Calculated properties

crystal & symmetry & case & functional & result \\
\hline
lithium palladium antimonide LiPd2Sb & Fm-3m & (1 1 0)-oriented surface, 6.8 Å film & r2SCAN meta-GGA & electronic density of states near the Fermi level (within about 0.2 eV) 0.336 states/eV per atom \\
CdCl2-type NiCl2 & R-3m & sheet, 2 layers & PBE+D3(BJ) & IP 6.5 eV \\
GeCrTe3 & - & Ga(Cr) center in a sheet, 1 in 6 & DFT (PBEsol) & IP 5.0 eV \\
ordered Ta0.5Nb0.5P & Pc & - & PET-OMAD-S (machine-learned potential) & bulk modulus B0 189 GPa \\